Simulation summary

With GGA-PBEsol, we obtain for Ti2NbAl5 (No. 25) (under biaxial strain of -2% in the (100) plane) a density of electronic states g(E) within roughly 0.2 eV on either side of the Fermi level of 0.482 states/eV per atom. Calculations on ordered Zr0.25Ti0.75Si (No. 6) with MS2 yield a density of electronic states g(E) within roughly 0.2 eV on either side of the Fermi level of 0.280 states/eV per atom. Calculations on Hg2Cd2O3S (No. 123) with GGA-PBE yield a density of electronic states g(E) within roughly 0.2 eV on either side of the Fermi level of 0.144 states/eV per atom, an elastic stiffness coefficient c11 of 152.5 GPa, an elastic stiffness coefficient c12 of 86.25 GPa, an elastic stiffness coefficient c13 of 82.85 GPa, an elastic stiffness coefficient c33 of 177.4 GPa and an elastic stiffness coefficient c44 of -1.79 GPa. Calculations on LiPtAl2 (Fm-3m) with LDA yield a density of electronic states g(E) within roughly 0.2 eV on either side of the Fermi level of 0.240 states/eV per atom and a ⟨v_F⟩ of 10.03 10⁵ m/s. Calculations on FeCoPdNi (No. 47) (under biaxial strain of -1.5% in the (100) plane) with r²SCAN yield a density of electronic states g(E) within roughly 0.2 eV on either side of the Fermi level of 0.452 states/eV per atom, a spin polarisation near the Fermi level of -41.00 % and a largest local spin magnetic moment μ_spin of 3.120 Bohr magnetons. With GGA-PBE, we obtain for Pb5Si3C2 (No. 8) a density of electronic states g(E) within roughly 0.2 eV on either side of the Fermi level of 0.373 states/eV per atom. Calculations on Fe2CoPtNi4 (Pmm2) (+4.5% uniaxial strain along [010]) with GGA-PBEsol yield a density of electronic states g(E) within roughly 0.2 eV on either side of the Fermi level of 0.696 states/eV per atom, a spin polarisation near the Fermi level of -51.51 %, a largest local spin magnetic moment μ_spin of 2.896 Bohr magnetons, a strain energy of 14.97 meV per atom and a uniaxial tensile stress (negative in compression) of 9.783 GPa. Calculations on D022-TiGa3 (I4/mmm) with GGA-PBEsol yield a density of electronic states g(E) within roughly 0.2 eV on either side of the Fermi level of 0.371 states/eV per atom and a ⟨v_F⟩ of 5.455 10⁵ m/s. Calculations on LaGe2 (lanthanum digermanide) (No. 191) with LDA yield a density of electronic states g(E) within roughly 0.2 eV on either side of the Fermi level of 0.708 states/eV per atom and a ⟨v_F⟩ of 5.195 10⁵ m/s. Calculations on HfTa3Si4 (Pmmm) (at 10 GPa) with r²SCAN yield a density of electronic states g(E) within roughly 0.2 eV on either side of the Fermi level of 0.369 states/eV per atom. Calculations on BaVSe3 (P63/mmc) (no spin) with GGA-PBE yield a density of electronic states g(E) within roughly 0.2 eV on either side of the Fermi level of 0.846 states/eV per atom. With PW91, we obtain for HfTiV2Si4 (No. 6) (under +4.5% shear between [100] and [010]) a density of electronic states g(E) within roughly 0.2 eV on either side of the Fermi level of 0.648 states/eV per atom. With GGA-PBEsol, we obtain for a sheet of ReSSe (on the lattice of WSSe) a density of electronic states g(E) within roughly 0.2 eV on either side of the Fermi level of 1.104 states/eV per atom. With LDA, we obtain for ZrSi (Cmmm) (on the lattice of TiSi) a density of electronic states g(E) within roughly 0.2 eV on either side of the Fermi level of 0.342 states/eV per atom. Calculations on Hf2MoCN2 (No. 156) (under biaxial strain of -1.5% in the (0001) plane) with GGA-PBE yield a density of electronic states g(E) within roughly 0.2 eV on either side of the Fermi level of 0.324 states/eV per atom, a strain energy of 7.288 meV per atom and an average in-plane stress (tensile positive) of -6.973 GPa. With LDA, we obtain for Fe3CoB2 (Fmm2) (+1.6% biaxial strain in the (010) plane, other dimensions held) a density of electronic states g(E) within roughly 0.2 eV on either side of the Fermi level of 0.768 states/eV per atom, a spin polarisation near the Fermi level of -0.20 %, a largest local spin magnetic moment μ_spin of 1.643 Bohr magnetons, a strain energy of 8.633 meV per atom and an average in-plane stress (tensile positive) of 10.21 GPa.